Compound & Case & Functional & Remark & out-of-plane electric field in the film (negative when opposite to the polarization) [MV/cm] \\
\hline
short-circuited W(110)/Hf$_{0.5}$Zr$_{0.5}$O$_2$(001)/W(110) capacitor with a polar Pca2_1 film & 8 cation planes thick, ordered alloy, bcc W strained to fit the film, abrupt single-domain model, polarization counted from cubic fluorite, with Hf in place of all the outermost cations at its top interface, polarized toward the top interface & PBEsol on r²SCAN+rVV10 geometries & not checked against measurements & 2.3 \\
short-circuited Pt(111)/Hf$_{0.5}$Zr$_{0.5}$O$_2$(111)/Pt(111) capacitor with the film in the ferroelectric Pca2_1 phase & 6 cation planes thick, ordered alloy, fcc Pt strained to fit the film, abrupt single-domain model, polarization counted from cubic fluorite, with 1 O removed for each outermost cation at its top interface, polarized away from the top interface & r²SCAN+rVV10 & not checked against measurements & 5.1 \\
wurtzite AlN(0001) sandwiched between short-circuited Ru(0001) electrodes & 16 cation layers, hcp Ru electrodes strained to the film's in-plane lattice, abrupt interfaces, single domain & PBEsol on r²SCAN+rVV10 geometries & not checked against measurements; sensitive to the k-mesh & 0.4 \\
a shorted capacitor of wurtzite Zn0.67Mg0.33O (0001) between Zr-ended ZrB2(0001) electrodes & 8 cation planes thick, ordered alloy with zigzag chains of the rarer cation, AlB2-type ZrB2 strained to fit the film, single domain & r²SCAN+rVV10 & not checked against measurements; an interface reacted; sensitive to the k-mesh; carriers spilled into the film in r2SCAN+rVV10, so barriers and fields reflect a pinned band edge, not the interface & 5.6 \\
short-circuited Ru(0001)/HfO$_2$(111)/Ru(0001) capacitor with a polar Pca2_1 film & 6 cation planes thick, hcp Ru strained to fit the film, abrupt single-domain model, polarization counted from cubic fluorite, with 1/2 O added for each outermost cation at its top interface, polarized toward the top interface & PBEsol on r²SCAN+rVV10 geometries & not checked against measurements & 3.4 \\
(001)-oriented polar orthorhombic Hf$_{0.5}$Zr$_{0.5}$O$_2$ (space group Pca2_1) between short-circuited oxygen-terminated IrO$_2$(100) electrodes & 8 cation planes thick, ordered alloy, rutile IrO2 strained to fit the film, abrupt single-domain model, polarization counted from cubic fluorite, with 1/2 O removed for each outermost cation at its top interface, polarized away from the top interface & RPBE on r²SCAN+rVV10 geometries & not checked against measurements & -5.1 \\
shorted parallel-plate capacitor made of (0001)-oriented WZ Al$_{0.67}$Sc$_{0.33}$N and (111)-oriented, titanium-terminated TiN electrodes & 8 cation layers, zigzag-chain ordered alloy, rock-salt TiN lattice-matched to the film, abrupt monodomain, interfacial electrode metal plane at the top interface substituted by Nb, polarization directed toward the top interface & RPBE on r²SCAN+rVV10 geometries & not checked against measurements; the electrode is strained by up to 5.6% & 5.2 \\